crystal & space group & method & average DOS within approximately ±0.4 eV of the Fermi level [states/eV per atom] \\
\hline
La3AlO & Cmcm & HSE06 & 0.674 \\